Simulation summary

[r2SCAN + SOC] Al3O3N (space group Pnma), hole carriers: S (900 K, doping 1e+18 cm⁻³) = 772 uV/K, S (900 K, doping 1e+19 cm⁻³) = 574 uV/K, S (900 K, doping 1e+20 cm⁻³) = 376 uV/K, S (900 K, doping 1e+21 cm⁻³) = 187 uV/K